{"formula": "ordered Al1.5Ga0.5O3", "sg": "Cm, No. 8", "xc": "PBE", "energy relative to the composition-weighted average of Ga2O3 and Al2O3 in their C2/m forms [meV/atom]": 13.91}